a Ga vacancy near the interface of amorphous SiO2 on amorphous InGaZnO4, 2.6 Å into the amorphous InGaZnO4 from interface 1
functional: HISS
remark: one site in one model; the defect moves or rebonds away from this site; includes a wider rearrangement of the stack; an unsure charge correction; the same calculation in HSE06 missed its lab check
transition level above valence band of amorphous InGaZnO4 (+3/+2): 1.07 eV

oxygen interstitial near the heterointerface of an amorphous HfO2 film on amorphous InGaZnO4, d = 3.9 Å from interface 1 into a-HfO2, first shell: 3 Hf / 1 O (charge +2), 3 Hf (charge -2)
functional: HSE06
remark: one site in one model; a metastable level; includes a wider rearrangement of the stack; the defect moves or rebonds away from this site; not converged with the cell's size; this method missed its lab check
transition level above valence band of amorphous InGaZnO4 (0/-2): 1.84 eV

substitutional nitrogen (N_O) near the interface in an amorphous Al2O3-on-InGaZnO4 stack, both layers amorphous, at a depth of 6.6 Å in amorphous InGaZnO4 from interface 2, with 2 Ga, 1 In and 1 Zn nearest neighbors
functional: r²SCAN
remark: one site in one model; a metastable level in HSE06; the glass itself may hold the carrier; includes a wider rearrangement of the stack; not converged with the cell's size; an unsure charge correction; the same calculation in HSE06 missed its lab check
transition level above valence band of amorphous InGaZnO4 (+5/+4): 1.14 eV